We ran DFT-r2SCAN on Re3Fe3AlGa (Fmmm) and found that its average distance between Al and its 14 nearest neighbours is 2.772 angstrom.
When TiAlCoCu2 (Cmcm) is calculated with DFT-r2SCAN, the average distance between Al and its 14 nearest neighbours is 2.708 angstrom.